CH2C(O)CO/Cu(111) / r²SCAN+rVV10//rev-vdW-DF2 (remark: the same calculation in rev-vdW-DF2 missed its lab check) / formation energy (against CH4(g), H2O(g) and H2(g)) 5.66 eV
gaseous TeH(OSiMe3)⁺, doublet, cation of: hydrido(trimethylsiloxo)tellurium / ωB97X-D3(BJ) / Hirshfeld charge on the Te atom 0.79 e / Hirshfeld charge on the lone H on the central Te 0.06 e / Hirshfeld charge on the trimethylsiloxo ligand 0.15 e / Hirshfeld spin population on the Te atom 0.77 / Hirshfeld spin population on the lone H on the central Te 0.01 / Hirshfeld spin population on the trimethylsiloxo ligand 0.22
bare tungsten(110) versus amorphous HfO2, OH coverage 6.7 nm⁻², initial uptake of tetrakis(dimethylamido)hafnium after the inhibitor trimethylamine (100 Pa; a full layer wherever it stays), p_precursor = 10 Pa / transition-state theory on rev-vdW-DF2//r²SCAN+rVV10 (no better than guessing on published processes) (remark: this method missed its lab check on sticking probabilities; first steps on ideal surfaces, not a film's selectivity; one patch of a glass that a learned potential made; this approach missed its lab check on selectivity; uptake on W(110) may be too high) / log10 of the uptake rate on W(110) over that on HfO2 (150 °C) -15.2 / log10 of the uptake rate on W(110) over that on HfO2 (250 °C) -14.4 / log10 of the uptake rate on W(110) over that on HfO2 (350 °C) -13.6
the asymmetric 22.6° grain boundary (13 -11 3)/(7 13 -9) (Σ13) in CsCl-type RuAl / r²SCAN / radius of the largest interstitial hole, to the nearest nucleus 2.15 Å
reaction [Ti(H3SiO4)(OH)3(H2O)2] + H4SiO4 ⇌ [TiO(H3SiO4)2(H2O)3] + H2O in aqueous solution, ligand, in any protonation state: silicate / PBE0-D3(BJ)/SMD//B3LYP-D4 with no outer waters (remark: not checked against measurements, and ωB97M-V/SMD's mean absolute error on binding constants is 8.1 log units) / log10 of the equilibrium constant at 25 °C 0.4
amorphous 1:1:2 indium-gallium-zinc oxide, O atom (bonded to 2 In, 1 Ga and 1 Zn; 3.85 Å from the defect) at interstitial H (charge -1; as H on metal; nearest metals Zn at 1.7 Å, Ga at 1.7 Å, Zn at 2.9 Å, Zn at 3.0 Å and In at 3.3 Å) / r²SCAN (remark: such values missed their lab check; a learned potential made the glass; usually not the lowest form at this charge; includes a lasting rearrangement of the glass) / quadrupole coupling C_Q of ¹⁷O 2.97 MHz / field-gradient asymmetry η 0.53
amorphous In-Ga mixed oxide with a molar In-to-Ga ratio of 1:5, O atom (bonded to 3 Ga; 2.67 Å from the defect) at an O vacancy holding one H (charge +1; as H on metal; the missing O was bonded to 3 Ga; nearest metals Ga at 2.0 Å, Ga at 2.2 Å, Ga at 2.7 Å, Ga at 3.0 Å and Ga at 3.3 Å) / r²SCAN (remark: such values missed their lab check; a learned potential made the glass; includes a lasting rearrangement of the glass) / quadrupole coupling C_Q of ¹⁷O 4.92 MHz / field-gradient asymmetry η 0.58
organosilicate glass (SiCOH) with one methyl group to three Si (modelled as Si30C10O55H30), reaction Si-CH3 + H2O → Si-OH + CH4 of one molecule with one Si-CH3 bond, at one 1.83 Å bond picked as typical, with the attacked Si bonded to O at 1.61, O at 1.63, O at 1.65 and C at 1.83 Å, and the leaving C to 3 H and 1 Si at angles of 110°, 111° and 112° to the bond / PBE0-D3(BJ) on r²SCAN+rVV10 geometries (remark: the glass is a bond-switching model) / computed gap of the cell at Γ (before the molecule comes) 8.08 eV / computed gap of the cell at Γ (with the molecule beside it, before it reacts) 7.93 eV / computed gap of the cell at Γ (at the transition state) 7.55 eV / computed gap of the cell at Γ (in the product) 8.04 eV
Si (Fd-3m, #227), ordered alloy with tin at a site fraction x = 1/16 on the silicon sublattice, charge-neutral Si15Sn cell with F-43m symmetry, sheared on the (111) plane in the [11-2] direction, remaining stresses relaxed to zero / HSE06 on r²SCAN geometries (remark: on a coarse k-mesh that may miss the band edges) / band gap (from the highest filled to the lowest empty level, so zero if the guest adds carriers, at r2SCAN's highest stress) 0.00 eV
amorphous In-Zn mixed oxide with a molar In-to-Zn ratio of 1:3, O atom (bonded to 1 In and 3 Zn; 2.64 Å from the defect) at interstitial H (charge -1; as a hydroxyl; nearest metals Zn at 2.2 Å, Zn at 2.3 Å, In at 2.5 Å, In at 2.6 Å and In at 2.6 Å) / r²SCAN (remark: not checked against measurements; a learned potential made the glass; it may ionize in a larger cell; metals trap two of the electrons, and in HSE06 such forms are almost never as stable as charge +1; includes a lasting rearrangement of the glass; without the cell's charged background, about 0.2 eV higher per unit of positive charge; with the core hole its sign may differ) / initial-state O 1s binding-energy shift (relative to its element's mean in the defect-free film) 0.28 eV / initial-state O 1s binding-energy shift (relative to the same atom without the defect) -0.26 eV
gaseous WCl4 / ωB97M-V//PBE0-D3(BJ) / ground-state spin multiplicity 3
hydroxyl-terminated beta-Ga2O3(010) with 5.8 terminal and 5.8 bridged OH per nm², band of the bend of OH bonded to Ga (mixed with the bend of OH bonded to two Ga; the 4th highest in wavenumber of 4 such; 2 modes per cell), slab model with a cell area of 1.4 nm² / r²SCAN+rVV10 (remark: not checked against measurements; noisy force constants) / infrared intensity (per cell, field normal to the surface) 9.0 km/mol
Pd2Si (P-62m, #189), free-standing (10-10) slab, 0.56 nm thick,, 7 atomic layers, Pd termination top and bottom, bulk-truncated d_12(Pd–Si) = 0.34 Å / r²SCAN (remark: not checked against measurements) / excess energy over the bulk crystal (0 K) 0.495 eV/atom / excess energy per nominal surface area (0 K) 1.57 J/m²
gas-phase reaction CH3CH2SH + SiF(OSiH3)3 → HF + Si(OSiH3)3(SCH2CH3), second reactant: a molecular model of a fluoride; surface modeled: silica / ωB97X-D3(BJ) / H-F distance (new bond in the first product) 0.93 Å / H-F Mayer bond order (new bond in the first product) 0.97 / Si-S distance (new bond in the second product) 2.11 Å / Si-S Mayer bond order (new bond in the second product) 1.16 / Hirshfeld charge on the Si at the reaction site in the second product 0.52 e
clean ruthenium (0001) surface, reaction [C4H10O3P]H* + Hf(OtBu)4 → [C4H10O3P]Hf(OtBu)3* + tBuOH (Hf(OtBu)4 = tetrakis(tert-butoxo)hafnium) at a full inhibitor layer of butylphosphonic acid (bound by BuPO3H2 → PC4H10O3* + ½ H2; 5.7 per nm²), cell footprint 1.57 nm², gas pressure set to 10 Pa / transition-state theory on optB88-vdW//r²SCAN+rVV10 (remark: not checked against measurements; from a constrained structure, not a true saddle; its electronic state is in doubt; the final products' energy is unknown; the reference layer relaxed to a lower form; with estimated vibrations) / log10 of the net rate per site in s⁻¹, ignoring competing reactions (150 °C) -49.8 / log10 of the net rate per site in s⁻¹, ignoring competing reactions (250 °C) -41.3 / log10 of the net rate per site in s⁻¹, ignoring competing reactions (350 °C) -35.5
Br2 adsorbed on bare Mo(110), coverage 0.89 per nm², reacted: split into 2 × Br (on Mo), 1 Br-Br bond opened / RPBE / shortest bond from adsorbate Br to surface Mo 2.66 Å
stack of α-In2Se3 (fourfold side down), α-In2Se3 (fourfold side up) and α-In2Se3 (fourfold side down) (bottom to top) in AbBcA CbAaC BcCaB stacking, stacking sequence read from the bottom up, capital letters denote anions / r²SCAN+rVV10 (remark: not checked against measurements) / lattice constant (fixed at the lone layer's) 4.028 Å / magnitude of the electrostatic potential step across a lone α-In2Se3 layer on this lattice 1.364 V / interlayer binding energy (per interface) 15.65 meV/Å² / electrostatic potential step (vacuum above minus below) -1383.2 mV / out-of-plane 2D polarization (positive upward) -12.247 pC/m
InGaZnO4 in a low-density amorphous state at 5.24 g/cm³, O atom (bonded to 2 In, 1 Ga and 1 Zn; 3.86 Å from the defect) at interstitial H (charge +1; as a hydroxyl; nearest metals Ga at 2.4 Å, Zn at 2.4 Å, In at 3.1 Å, Ga at 3.3 Å and Ga at 3.3 Å) / r²SCAN (remark: such values missed their lab check; a learned potential made the glass; the sign means little, as η is near 1) / quadrupole coupling C_Q of ¹⁷O -2.30 MHz / field-gradient asymmetry η 0.90
AlP (F-43m, #216), intrinsic stacking fault (ISF) on (111) / LDA on r²SCAN geometries / step in an electron's potential energy across the fault (going towards the cation face) 0.061 eV
a-HfO2 (6.7 F/nm²), Cl atom (bonded to Hf of the surface) of reacted MoO2Cl2 (split into ClMoO2 (on Hf and O) and Cl (on Hf)), areal coverage of 0.84 per square nanometer / r²SCAN on r²SCAN+rVV10 geometries (remark: one small patch, and a learned potential made the glass; the surface is metastable, as it has a lower form; other products may be lower) / Bader charge of Cl (ground state) -0.69 e / Bader charge of Cl (with the core hole, counting its charge) 0.05 e / adsorbate's gain of Bader electrons with the core hole (which overstates the charge transfer) 0.20
YCo2B2 (I4/mmm) / r²SCAN (remark: not checked against measurements) / electron-phonon coupling constant λ 0.230 / transport electron-phonon coupling constant λ_tr (along a) 0.230 / transport electron-phonon coupling constant λ_tr (along c) 0.257 / logarithmic average phonon energy ω_log 32.4 meV
amorphous Si3N4 with 4.3 NH2 and 4.3 NH per nm², Al atom (bonded to 3 C, and to N of the surface) of intact adsorbed AlMe3, coverage 0.86 per nm² / PBEsol ΔSCF on r²SCAN+rVV10 geometries (remark: not checked against measurements; one small patch, and a learned potential made the glass; the surface is metastable, as it has a lower form) / core-level Al 2p3/2 binding-energy shift (relative to Al bonded to 3 C in gaseous AlMe3) -3.12 eV
amorphous 3:1:2 indium-gallium-zinc oxide, hydroxyl's O at an O vacancy holding two H (charge +2) / LAK ΔSCF on r²SCAN geometries (remark: a learned potential made the glass; without the cell's charged background, about 0.2 eV higher per unit of positive charge; some sites include a lasting rearrangement of the glass) / core-level O 1s binding-energy shift (relative to its element's mean in the defect-free film, mean over 5 sites) 1.56 eV / core-level O 1s binding-energy shift (relative to its element's mean in the defect-free film, lowest of 5 sites) 1.31 eV / core-level O 1s binding-energy shift (relative to its element's mean in the defect-free film, highest of 5 sites) 2.25 eV
clean tungsten (110) surface, reaction C5H14NSi* + H2O → SiMe3(NMe2) + OH* at a full inhibitor layer of (dimethylamino)trimethylsilane (bound by SiMe3(NMe2) → SiC5H14N* + ½ H2; 2.0 per nm²), cell footprint 1.48 nm², gas pressure set to 10 Pa / transition-state theory on r²SCAN+rVV10 (remark: this method missed its lab check on layers' densities and losses) / Arrhenius activation energy of the reaction from the adsorbed state (250 °C) 0.51 eV / log10 of the prefactor of the reaction from the adsorbed state in s⁻¹ (250 °C) 11.5 / log10 of the rate constant of the reaction from the adsorbed state in s⁻¹ (250 °C) 6.6 / log10 of the reverse rate constant in s⁻¹ (250 °C) 3.6 / Arrhenius activation energy of desorption of the gaseous product (250 °C) 1.02 eV / log10 of the prefactor of desorption of the gaseous product in s⁻¹ (250 °C) 19.4